According to DFT-PBEsol, rhombohedral Ca₄Se₃ (R3̄m) (+0.5% biaxial strain parallel to (112̄0)) has a D(E) averaged from about 0.2 eV below to about 0.2 eV above EF of 0.224 states/eV per atom, an energy relative to the unstrained structure of 0.329 meV atom⁻¹ and an average in-plane stress (tensile positive) of 0.408 GPa.
According to hybrid DFT (HSE06), tetragonal Sn₄CuPt₃Ba₂ (P4̄m2) (+4.5% axial strain along [001] at fixed cross-section) has a D(E) averaged from about 0.2 eV below to about 0.2 eV above EF of 0.437 states/eV per atom, an energy relative to the unstrained structure of 16.52 meV atom⁻¹ and a tension-positive uniaxial stress of 4.567 GPa.